BaSr3Sn2O8 in Amm2 / rigid-ion Morse (force field) (remark: doubtful: the cell and its end members may not have kept one structure) / energy of mixing from Ba2SnO4 and Sr2SnO4 in the I4/mmm structure 6.589 meV/atom